GaAs0.5Sb0.5/In0.25Al0.0625Ga0.6875As on In0.25Al0.0625Ga0.6875As(110) / HSE06 + SOC / conduction band lineup (In0.25Al0.0625Ga0.6875As measured from GaAs0.5Sb0.5): -0.401 eV / valence band lineup (GaAs0.5Sb0.5 measured from In0.25Al0.0625Ga0.6875As): 0.536 eV / calculated Eg(GaAs0.5Sb0.5): 0.852 eV / calculated Eg(In0.25Al0.0625Ga0.6875As): 0.986 eV
interface of ZnO with Zn0.9375Cd0.0625O grown on Mg0.3125Zn0.6875O(0001) / HSE06 + SOC / conduction band lineup (Zn0.9375Cd0.0625O measured from ZnO): -0.147 eV / calculated Eg(ZnO): 2.47 eV / calculated Eg(Cd0.0625Zn0.9375O): 2.29 eV
interface of Ge0.03125Si0.96875 with Ge0.5Si0.5 grown on Si(001) / HSE06 + SOC / conduction band lineup (Ge0.5Si0.5 measured from Ge0.03125Si0.96875): 0.172 eV / valence band lineup (Ge0.03125Si0.96875 measured from Ge0.5Si0.5): -0.488 eV / calculated Eg(Si0.96875Ge0.03125): 1.10 eV / calculated Eg(Si0.5Ge0.5): 0.781 eV
interface of β-Ga1.25Al0.75O3 with β-Ga1.75Al0.25O3 grown on β-Ga1.75Al0.25O3(010) / a dielectric-dependent hybrid + SOC / conduction band lineup (β-Ga1.75Al0.25O3 measured from β-Ga1.25Al0.75O3): -0.535 eV / calculated Eg(β-Ga1.25Al0.75O3): 5.85 eV / calculated Eg(β-Ga1.75Al0.25O3): 5.31 eV
InP/In0.625Al0.375As0.4375P0.5625 on InP(001) / HSE06 + SOC / conduction band lineup (In0.625Al0.375As0.4375P0.5625 measured from InP): 0.285 eV / valence band lineup (InP measured from In0.625Al0.375As0.4375P0.5625): -0.0410 eV / calculated Eg(InP): 1.38 eV / calculated Eg(In0.625Al0.375As0.4375P0.5625): 1.63 eV
interface of MgSe0.5625S0.4375 with MgS0.5Se0.375Te0.125 grown on MgS0.5Se0.375Te0.125(001) / HSE06 + SOC / conduction band lineup (MgS0.5Se0.375Te0.125 measured from MgSe0.5625S0.4375): 0.0148 eV / valence band lineup (MgSe0.5625S0.4375 measured from MgS0.5Se0.375Te0.125): -0.688 eV / calculated Eg(MgS0.4375Se0.5625): 3.75 eV / calculated Eg(MgS0.5Se0.375Te0.125): 3.08 eV
interface of Al0.0625Ga0.9375As0.5P0.5 with GaP0.875As0.125 grown on GaAs(001) / HSE06 + SOC / conduction band lineup (GaP0.875As0.125 measured from Al0.0625Ga0.9375As0.5P0.5): -0.187 eV / valence band lineup (Al0.0625Ga0.9375As0.5P0.5 measured from GaP0.875As0.125): 0.0515 eV / calculated Eg(Al0.0625Ga0.9375As0.5P0.5): 1.75 eV / calculated Eg(GaAs0.125P0.875): 1.61 eV
interface of MgSe0.5625S0.4375 with Hg0.0625Zn0.9375Se0.875Te0.125 grown on GaAs(001) / HSE06 + SOC / conduction band lineup (Hg0.0625Zn0.9375Se0.875Te0.125 measured from MgSe0.5625S0.4375): -0.558 eV / valence band lineup (MgSe0.5625S0.4375 measured from Hg0.0625Zn0.9375Se0.875Te0.125): -1.32 eV / calculated Eg(MgS0.4375Se0.5625): 3.72 eV / calculated Eg(Hg0.0625Zn0.9375Se0.875Te0.125): 1.85 eV
Sr0.5Pb0.5HfO3/PbTiO3 on PrScO3(001) / a dielectric-dependent hybrid + SOC (remark: this method failed a lab check: barrier for electrons) / conduction band lineup (PbTiO3 measured from Sr0.5Pb0.5HfO3): -1.56 eV
InP/In0.8125Ga0.1875As on InP(001) / HSE06 + SOC / conduction band lineup (In0.8125Ga0.1875As measured from InP): -0.429 eV / valence band lineup (InP measured from In0.8125Ga0.1875As): -0.534 eV / calculated Eg(InP): 1.38 eV / calculated Eg(In0.8125Ga0.1875As): 0.421 eV
interface of KNbO3 with BaTiO3 grown on BaHf0.5Ti0.5O3(001) / a dielectric-dependent hybrid + SOC (remark: this method failed a lab check: barrier for electrons) / conduction band lineup (BaTiO3 measured from KNbO3): 0.316 eV
interface of AlP0.625As0.375 with AlP0.75As0.25 grown on GaP(001) / HSE06 + SOC / conduction band lineup (AlP0.75As0.25 measured from AlP0.625As0.375): -0.0304 eV / valence band lineup (AlP0.625As0.375 measured from AlP0.75As0.25): 0.101 eV / calculated Eg(AlAs0.375P0.625): 1.90 eV / calculated Eg(AlAs0.25P0.75): 1.98 eV